CuSi2P3 (Imm2) (no spin) was studied in DFT (r2SCAN), where its D_calc equals 3.30 g cm⁻³, its cohesive energy per atom equals 4.17 eV/atom and its density of states at the Fermi energy equals 0.05 per eV per atom.
Within DFT (r2SCAN), the SrCaSi(102) surface (Pnma, No. 62) is found to have a surface energy of 0.79 J/m².